r²SCAN+rVV10 run on amorphous HfO₂ with 6.7 OH/nm², full inhibitor layer of dichlorodimethylsilane (bound by SiMe2Cl2 + H* → SiC2H6Cl* + HCl), 1.19 nm² cell, 3.3 molecules per nm² (remark: one patch of a glass that a learned potential made) finished: diameter of the widest opening once the most weakly held molecule is removed = 2.9 Å, fraction of the surface covered by the molecules' van der Waals spheres = 0.86, diameter of the widest opening = 2.3 Å, mean height of the molecules' top atoms above the surface = 3.1 Å